{"formula": "HfTi", "sg": "C2/m", "xc": "PET-MAD-S 1.6 (machine-learned potential)", "alloy formation energy referenced to the P63/mmc phases of hafnium and titanium [meV/atom]": 44.28}